Computed values

Formula; Space group; Case; Functional; Remark; Result
amorphous La2Si2O7; -; one H2O molecule; transition-state theory on r2SCAN on r2SCAN+rVV10 geometries; "not checked against measurements; a learned potential made the glass; may hold only below about 10^-4 Pa; for the intact gas, which may also react with the glass; uncertain by an order of magnitude or more; a real film may be far more permeable; in some cells what the saddle joins is unconfirmed, or the barrier is only a lower bound for its path, or a lower path may be missing"; 5-cell median of log₁₀ permeability at 25 °C in the dilute limit, with permeability in mol·m/(m²·s·Pa) -33.7
alpha-BeO; -; Pd dopant on a Be site; DD-RSH-CAM; this charge state isn't settled; "nearest-neighbour Pd–Be distance, charge state -4 2.17 angstrom; Pd dopant offset from the lattice site at q = -4 0.04 angstrom"
TaN/o-Hf₀.₅Zr₀.₅O₂/TaN stack in short circuit ((001)-oriented Pca2_1 film, Ta-terminated (111) electrodes); -; 8 cation planes thick, ordered alloy, rock-salt TaN strained to fit the film, abrupt single-domain model, polarization counted from cubic fluorite, with 1/2 O added for each outermost cation at its top interface, polarized toward the top interface, at the interface that the polarization points away from; r2SCAN+rVV10; "not checked against measurements; an electrode reconstructed"; "number of contacts per unit area between film O and electrode Ta atoms 22.7 per nm²; shortest contact distance between film O and electrode Ta atoms 2.12 angstrom; average O(film)–Ta(electrode) contact distance 2.19 angstrom; number of contacts per unit area between film Zr and electrode Ta atoms 13.9 per nm²; shortest contact distance between film Zr and electrode Ta atoms 2.92 angstrom; average Zr(film)–Ta(electrode) contact distance 3.46 angstrom"
polar orthorhombic Pca2₁ Hf₀.₅Zr₀.₅O₂ with Gd on an Hf site paired with a vacant O site at the 180° domain wall on (100); -; opposite tetragonal pattern in the two domains, no polar-layer offset, cation species alternating plane by plane along [001], defect complex of charge +1 at fractional coordinates (0, 0, 0) and (0.25, -0.25, 0.25) of the nonpolar parent phase, 3-fold oxygen site, one complex per 51 Å² of wall; HSE06 on r2SCAN+rVV10 geometries; "not checked against measurements; uncorrected for its images' field, which can attract the wall"; absolute energy difference between the two domains 0.007 eV
amorphous MgSiO₃ network; -; reaction Mg-O + NH3 → Mg-NH2 + H-O of one molecule with one Mg-O bond, lowest identified by screening such bonds; r2SCAN on r2SCAN+rVV10 geometries; "barely checked against measurements; a learned potential made the glass; probably about 0.2 eV too low, to judge by coupled cluster on molecules; the search is unsure in glasses with a metal; the attacked bond doesn't fully break"; energy of the transition state with respect to the separated reactants (free molecule and glass) 0.27 eV
Si₂Ta; P6₂22, #180; diffusion of interstitial S, in its stable configuration S displaces Si and occupies its site, along [001], where diffusion is fastest, S₂ pressure of 1 bar, dilute limit assumed, compound formation neglected; RPBE + harmonic transition-state theory on rescaled r2SCAN geometries and vibrations; "not checked against measurements; one saddle of the network is mostly a move of host atoms, with an assumed prefactor; reaching this path from the most stable site may cost more"; "common logarithm of the permeability coefficient in atoms per metre per second at 100 °C -54.6; common logarithm of the permeability coefficient in atoms per metre per second at 400 °C -22.8; common logarithm of the permeability coefficient in atoms per metre per second at 800 °C -7.9"
Si-O scission by HF₂⁻(aq) in Si(OH)₃-OTi(OH)₃ (Ti silicate cluster); -; with 3 extra explicit water molecules and 1 M etchant, via an associative route; ωB97M-V/SMD//B3LYP-D4; "this method missed its lab check; includes the metal's uptake of water; the metal may hold too few waters; forms with a further bridge, which can be much lower, were left out"; "ΔGRC relative to isolated reactants (T = 25 °C) -12.5 kJ mol⁻¹; ΔG_TS1 relative to the sum of the isolated reactants (Si–F bond making, T = 25 °C) 22.2 kJ mol⁻¹; Gibbs free energy of the intermediate (adduct) relative to the separated reactants at 25 °C -3.1 kJ mol⁻¹; ΔG of TS2 vs. separated reactants (Si–O cleavage, 25 °C) 17.0 kJ mol⁻¹; relative free energy of the product complex (PC) at 25 °C, with the sum of the isolated reactants set to zero -2.5 kJ mol⁻¹"
gaseous Cu(dmap)2; -; name: bis(1-dimethylamino-2-propoxo)copper; G0W0@ωB97X-D3(BJ)//ωB97X-D3(BJ); not checked against measurements; "BE of occupied level 13 (levels counted from the highest, degeneracies grouped) 10.9 eV; BE of occupied level 14 (levels counted from the highest, degeneracies grouped) 11.1 eV; BE of occupied level 15 (levels counted from the highest, degeneracies grouped) 11.3 eV; BE of occupied level 16 (levels counted from the highest, degeneracies grouped) 11.4 eV; BE of occupied level 17 (levels counted from the highest, degeneracies grouped) 11.8 eV; BE of occupied level 18 (levels counted from the highest, degeneracies grouped) 11.9 eV"
Zr; P6₃/mmc, #194; diffusion of interstitial Be; optB86b-vdW on r2SCAN geometries; the same calculation in r2SCAN missed its lab check; highest saddle-point energy relative to the substitutional solute 1.30 eV
amorphous SrTiO₃ network; -; reaction Sr-O + H2 → Sr-H + H-O of one molecule with one Sr-O bond, at one 2.47 Å bond picked for a low product, with the attacked Sr bonded to 8 O, and the leaving O to 1 Ti and 2 Sr at angles of 102° and 117° to the bond, with the molecule beside it, before it reacts; r2SCAN+rVV10; "a learned potential made the glass; other bonds change too"; "internuclear distance r between the attacked strontium and the leaving oxygen 2.42 angstrom; r(Sr_attacked–H_mol) for the molecule's attacking atom 2.44 angstrom; H(attacking)–H(transferred) distance 0.77 angstrom; separation between the departing oxygen and the hydrogen being transferred 2.86 angstrom"
sinoite (N₂OSi₂); -; Fe dopant on a Si site, total spin moment of 5 μB in the -1 charge state and 4 μB in the -2 charge state; HSE; -; "transition level ε(-/2-) measured from the VBM 4.65 eV; transition level ε(-/2-) measured down from the CBM 1.95 eV"
RhSi; Pnma, #62; neutral missing Si atom, rich limits from the elemental reference phases or the onset of spontaneous vacancy formation, neglecting secondary compound phases; optB86b-vdW on r2SCAN geometries; not checked against measurements; "defect formation energy (Rh-rich) 1.49 eV; defect formation energy (Si-rich) 3.06 eV"
gaseous InMe2(SiH3); -; name: dimethyl(silyl)indium; G0W0@ωB97X-D3(BJ)//ωB97X-D3(BJ); -; BE of occupied level 1 (levels counted from the highest, degeneracies grouped) 9.0 eV
amorphous 5:1:6 indium-gallium-zinc oxide; -; "O atom (bonded to 1 In, 1 Ga and 2 Zn; 2.92 Å from the defect) at an O vacancy (charge 0; the missing O was bonded to 2 In and 2 Zn; nearest metals In at 1.8 Å, In at 1.9 Å, Zn at 2.0 Å, Zn at 2.6 Å and Ga at 3.7 Å)"; LAK on r2SCAN geometries; "such values missed their lab check; a learned potential made the glass"; ¹⁷O quadrupole coupling constant (C_Q) -3.32 MHz
clean InP(110) surface; -; C atom (bonded to H and 2 C) of intact adsorbed hexafluoroacetylacetone (enol), adsorbate coverage of 0.68 per nm²; r2SCAN ΔSCF on r2SCAN+rVV10 geometries; its lab check passed, but had no case like this; C 1s BE (vs. E_vac of the adsorbate-free surface, one-point calibration to experiment) 289.06 eV
gaseous AlOCl; -; name: chlorooxoaluminium; binary-encounter-Bethe (BEB) theory on Hartree-Fock orbitals with an ωB97M-V threshold; this method missed its lab check; total electron-impact ionization cross section at the peak 7.52 Å²
amorphous ternary oxide containing indium and gallium in a mole ratio of 2 to 1; -; "O atom (bonded to 2 In and 2 Ga; to 2 In and 1 Ga without the defect; 2.53 Å from the defect) at an O vacancy holding two H (charge 0; as two H on metals; the missing O was bonded to 2 In and 2 Ga; nearest metals In at 1.9 Å, Ga at 2.1 Å, In at 2.1 Å, Ga at 2.9 Å and Ga at 3.4 Å)"; HSE06 on r2SCAN geometries; "such values missed their lab check; a learned potential made the glass; includes a lasting rearrangement of the glass"; ¹⁷O quadrupole coupling constant (C_Q) 4.28 MHz
layered hexagonal (held flat) AlN with Y on 25% of the cation sites, with the dopants confined to every second basal plane; -; stress-free, Al36Y12N48 cell; LDA; not checked against measurements; "lattice parameter a 3.540 angstrom; lattice parameter c 4.227 angstrom"
amorphous ternary oxide containing indium and zinc in a mole ratio of 1 to 5; -; "O atom (bonded to 4 Zn; 2.67 Å from the defect) at an O vacancy (charge 0; the missing O was bonded to 1 In and 3 Zn; nearest metals In at 2.1 Å, Zn at 2.2 Å, Zn at 2.5 Å, Zn at 2.7 Å and Zn at 3.1 Å)"; LAK on r2SCAN geometries; "such values missed their lab check; a learned potential made the glass; it may ionize in a larger cell"; ¹⁷O quadrupole coupling constant (C_Q) -2.04 MHz
Ru(0001), with a quarter layer of O in hcp hollows (2×2); -; "surface Ru atom (bonded to H and 9 Ru, and to Si of the adsorbate; 1.2 Å below the adsorbate-free surface's top heavy atom) beside intact adsorbed SiH3(NEt2), coverage 0.99 per nm²"; r2SCAN+rVV10; at best metastable, as a reacted form is lower; "bonded Ru–H distance 1.71 angstrom; smallest bond length d(Ru–Ru) 2.59 angstrom; max. Ru-Ru bond distance 2.72 angstrom; length of the Ru-Si bond to the adsorbed species 2.90 angstrom"
hydroxylated α-Al₂O₃(0001) surface with 15.3 bridging OH groups per nm²; -; "surface O atom (bonded to H and 2 Al, and to Sn of the adsorbate; donating 2 H bonds to O; level with the adsorbate-free surface's top heavy atom) beside intact adsorbed SnCl2, adsorbate coverage of 0.73 per nm²"; r2SCAN ΔSCF on r2SCAN+rVV10 geometries; its lab check passed, but had no case like this; "O 1s BE (vs. E_vac of the adsorbate-free surface, one-point calibration to experiment) 536.13 eV; O 1s core-level shift with respect to the substrate line 1.89 eV; ΔBE_initial(O 1s) vs. substrate peak 1.65 eV; O 1s XPS shift due to final-state effects, measured from the substrate's own peak 0.24 eV"
bulk NiF2; P42/mnm; etch reaction NiF2(s) + NH3(g) → NiF2(NH3)(g); rev-vdW-DF2//r2SCAN+rVV10; only r2SCAN+rVV10 has a lab check's verdict; overall reaction energy per atom removed 1.41 eV
OH-terminated SiO₂(101) (α-cristobalite, single silanols, 4.9 OH nm⁻²); -; etch step (*NH)SiF2(CH3) + H2O(g) → *NH2 + SiF2(CH3)(OH)(g) (H2O breaking the last Si-N back bond), periodic slab with a lateral area of 1.63 nm²; r2SCAN+rVV10; not checked against measurements; "reactant adsorption energy (negative if bound) -0.65 eV; relative energy of the separated products (separated reactants = 0) -0.22 eV; adsorbed product complex energy with respect to the isolated reactants -0.68 eV; energy required to desorb the volatile reaction product 0.46 eV"
parallel bilayer of MoSi₂N₄ sliding from AbBcBbA BcCaCcB to AbBcBbA CaAbAaC stacking; -; 4 GPa pressure applied perpendicular to the layers, first letter is the lowest site, anion sites in capitals; optB86b-vdW; not checked against measurements; "in-plane lattice constant held at the single-layer value 2.903 angstrom; change in the electrostatic potential step (top vacuum minus bottom vacuum) -513.8 mV; 2D ferroelectric polarization (half the magnitude of the out-of-plane dipole change per area on switching) 2.275 pC/m; maximum shear stress along the interlayer sliding path 1035 MPa; 2D elastic tensor component C11 of one layer 539.1 N/m; 2D elastic tensor component C12 of one layer 155.6 N/m"